Simulation summary

compound; symmetry; case; functional; result
cesium tungsten oxide Cs3WO8; #121; -; revTPSS; density of states N(E) averaged over approximately EF ± 0.4 eV 0.394 states/eV per atom
titanium(IV) telluride (TiTe2); #205; -; r2SCAN; "density of states N(E) averaged over approximately EF ± 0.4 eV 0.518 states/eV per atom; electron spin polarization in an energy window around EF 33.74 %; maximum local spin moment 1.196 μB"
Ni-Au-Ag-Sn compound Ni8AuAgSn2; #156; -; WC; density of states N(E) averaged over approximately EF ± 0.4 eV 1.121 states/eV per atom
scandium bismuth ruthenium oxide ScBi3Ru2O9; #12; at 20 GPa; LDA; "density of states N(E) averaged over approximately EF ± 0.4 eV 0.507 states/eV per atom; maximum local spin moment 0.000 μB"
hafnium gallium nitride Hf8GaN4; #87; -; SCAN+rVV10; density of states N(E) averaged over approximately EF ± 0.4 eV 0.447 states/eV per atom
Ti3C2As; #194; -; HSE06; density of states N(E) averaged over approximately EF ± 0.4 eV 0.350 states/eV per atom
titanium tantalum silicide Ti2Ta3Si4; #14; -; HSE06; density of states N(E) averaged over approximately EF ± 0.4 eV 0.320 states/eV per atom
Si6S5; C2/m; -; HSE06; density of states N(E) averaged over approximately EF ± 0.4 eV 0.241 states/eV per atom
Mg4Cd3Se5Te2; #160; -; HSE06; density of states N(E) averaged over approximately EF ± 0.4 eV 0.051 states/eV per atom
Fe-Ir compound Fe3Ir8; #12; +1.12% shear strain between [001] and [010]; HSE06; "density of states N(E) averaged over approximately EF ± 0.4 eV 0.483 states/eV per atom; electron spin polarization in an energy window around EF 5.16 %; maximum local spin moment 3.514 μB"
nickel vanadium oxide NiVO4; #74; -2.4% biaxial strain in the (001) plane; PBEsol; "density of states N(E) averaged over approximately EF ± 0.4 eV 0.423 states/eV per atom; electron spin polarization in an energy window around EF 6.95 %; maximum local spin moment 0.219 μB"
neptunium trihydride (NpH3); #164; +1.2% biaxial strain in the (0001) plane; r2SCAN; "density of states N(E) averaged over approximately EF ± 0.4 eV 0.483 states/eV per atom; ΔE vs. the undeformed cell 2.091 meV/atom; average of the two in-plane principal stresses (tension taken as positive) 2.424 GPa"
titanium molybdenum tantalum sulfide TiMo2TaS8; #187; -; HSE06+D3(BJ); density of states N(E) averaged over approximately EF ± 0.4 eV 0.195 states/eV per atom
Si5S6; C2/m; -0.8% uniaxial strain along [100]; AM05; density of states N(E) averaged over approximately EF ± 0.4 eV 0.297 states/eV per atom
W-Fe-Pt compound W2FePt9; #123; -; r2SCAN; "density of states N(E) averaged over approximately EF ± 0.4 eV 0.812 states/eV per atom; electron spin polarization in an energy window around EF -49.93 %; VRH shear modulus G 90.60 GPa; polycrystalline Young's modulus (Hill) 244.7 GPa; elastic stiffness c11 362.4 GPa; elastic stiffness c12 233.6 GPa"
zirconium germanide Zr5Ge3; #193; at 12 GPa; PBEsol; density of states N(E) averaged over approximately EF ± 0.4 eV 0.485 states/eV per atom